Computed values

C3 Si5 in Pm | PBE | average distance from the C site to its 4 nearest neighbors: 1.900 Å
C1 Ge1 O8 Si2 in C2 | r²SCAN | average distance from the C site to its 4 nearest neighbors: 1.389 Å
C1 Si1 Sn1 in Pm | PBE | average distance from the C site to its 4 nearest neighbors: 1.899 Å